Computed values

DFT-LDA run on tetragonal (P42/nmc) ZrO2 with Pb on 6.25% of the cation sites and compensating vacancies on 3.12% of the O sites, stress-free, one quasi-random Zr30Pb2O62 cell (remark: not checked against measurements) finished: average ion-clamped dielectric constant ε∞ = 5.70